Crystal	Space group	Case	Functional	Remark	Result
Na2ZrBr6	Fm-3m	-	r2SCAN	-	lowest optical phonon at the zone centre (negative if imaginary) -75.76 cm⁻¹; mean electronic relative permittivity 3.380; long-wavelength refractive index (mean over directions) 1.839; birefringence (extraordinary less ordinary index) 0.000
Li2Cd2PSb	R3m	-	SevenNet-l3i5 (machine-learned potential)	-	lowest optical phonon at the zone centre (negative if imaginary) 39.60 cm⁻¹
orthorhombic Mg4NiRh	Cmmm, orthorhombic	-	r2SCAN	-	lowest optical phonon at the zone centre (negative if imaginary) 135.7 cm⁻¹
MgHg4Se4Te	I-4m2	-	PBEsol	-	lowest optical phonon at the zone centre (negative if imaginary) 15.28 cm⁻¹
orthorhombic CoSi	Immm, orthorhombic	[010]–[001] shear strain: +2.25%	PBEsol	-	lowest optical phonon at the zone centre (negative if imaginary) 173.4 cm⁻¹
orthorhombic Rb2V2Br5Cl	Amm2, orthorhombic	-	r2SCAN	not the ground state	lowest optical phonon at the zone centre (negative if imaginary) 16.86 cm⁻¹
rhombohedral SrVO2	R-3m, rhombohedral	in the CaVO2 lattice	CHGNet 0.3.0 (machine-learned potential)	-	lowest optical phonon at the zone centre (negative if imaginary) 139.3 cm⁻¹
rhombohedral InSbO3	R3m, rhombohedral	-	AM05	-	lowest optical phonon at the zone centre (negative if imaginary) 132.0 cm⁻¹
orthorhombic BaLu2O4	Cmcm, orthorhombic	-	r2SCAN	-	lowest optical phonon at the zone centre (negative if imaginary) 47.04 cm⁻¹
hexagonal WSi2	P6_222, hexagonal	-	MACE-MPA-0 (machine-learned potential)	-	lowest optical phonon at the zone centre (negative if imaginary) 121.1 cm⁻¹
Hg3ZnSeTe3	Pmm2	+2.4% biaxial strain in the (001) plane, other dimensions held	r2SCAN	-	lowest optical phonon at the zone centre (negative if imaginary) 20.63 cm⁻¹
cubic NbCo2Zn	Fm-3m, cubic	-	N12	-	lowest optical phonon at the zone centre (negative if imaginary) 204.8 cm⁻¹
cubic BaSi2	-	-	PET-OMat-S (machine-learned potential)	-	lowest optical phonon at the zone centre (negative if imaginary) 53.45 cm⁻¹
LaCoP	I41md	-	r2SCAN	-	lowest optical phonon at the zone centre (negative if imaginary) 80.94 cm⁻¹
hexagonal LiCuS	P6_3/mmc, hexagonal	-	vdW-DF-cx	-	lowest optical phonon at the zone centre (negative if imaginary) -64.23 cm⁻¹
cubic MnCo2Al	Fm-3m, cubic	-	PBEsol	-	lowest optical phonon at the zone centre (negative if imaginary) 246.2 cm⁻¹